crystal; system; functional; remark; result
amorphous Al2O3; P on O's site, mean over sites; HSE06; "this method failed its lab check; a learned potential made the glass"; effective on-site correlation energy U at charge 0 0.26 eV
Zr₁₆.₆₇Si₁₆.₆₇O₆₆.₆₇ glass (at.%); Cu interstitial, average over sites; HSE06; "this method failed its lab check; a learned potential made the glass"; "effective on-site correlation energy U at charge +1 3.12 eV; effective on-site correlation energy U at charge 0 -0.22 eV"